DFT results

[GGA-PBEsol] YOsH6 (space group R-3m): lowest optical phonon frequency at Γ (imaginary shown as negative) = -570.0 cm⁻¹